formula; space group; system; measured; functional; remark; result
PdCu₂Mg₆; No. 164; -; -; r2SCAN; -; "basal-plane ρe-ph at 300 K 5.415 μΩ-cm; 300 K lattice-scattering resistivity along c 6.638 μΩ-cm; total EPC strength λ 0.264; average distance an electron travels between collisions at 300 K 18.75 nm"
BeKP; No. 194; -; -; PBEsol; -; enthalpy of formation -0.42 eV per atom
Ru₂TaV₃; No. 123; -; -; r2SCAN; -; V/N 14.1 A^3/atom
TaTiN₂; No. 59; -; -; PBEsol; without LO-TO splitting; highest Γ-point phonon frequency 690 1/cm
Na₃HF₂; No. 164; -; -; RPA@r2SCAN; -; enthalpy of formation -2.08 eV per atom
Au2Zn; I4/mmm; -; -; WC; -; "average DOS within approximately ±0.2 eV of the Fermi level 0.256 states/eV per atom; ⟨vF⟩ 11.76 10⁵ m/s"
Al₂RhRu₂Ti; No. 65; uniaxially strained by -1.2% along [010]; -; TM; -; average DOS within approximately ±0.2 eV of the Fermi level 0.394 states/eV per atom
Al₂InNi₃; No. 123; -; -; r2SCAN+rVV10; -; computed bandgap energy 0.00 eV
Ag₂GeTe₃; No. 44; -; Ag2GeTe3 (phase not stated): band gap 0.25 eV (existence of the compound disputed); HSE06; -; computed bandgap energy 0.00 eV
PtPdCs₄H₄; No. 65; -; -; r2SCAN; -; enthalpy of formation -0.35 eV per atom
VSi₂C₃; No. 156; -; -; PBEsol+DMFT; -; "largest screened d-shell local moment in the paramagnetic phase 0.301 μ_B; largest instantaneous d-shell magnetic moment 1.704 μ_B; quasiparticle mass enhancement 1.237"
NiTiSi; No. 129; -; -; PBEsol; -; "average DOS within approximately ±0.2 eV of the Fermi level 0.545 states/eV per atom; shear modulus (VRH average) 95.11 GPa; VRH-averaged elastic modulus E 242.0 GPa; single-crystal elastic constant C11 267.4 GPa; single-crystal elastic constant C12 117.3 GPa; single-crystal elastic constant C13 122.0 GPa"